compound & method & density of states within about 0.4 eV of the Fermi level [states/eV per atom] \\
\hline
D022 niobium trialuminide & HSEsol & 0.120 \\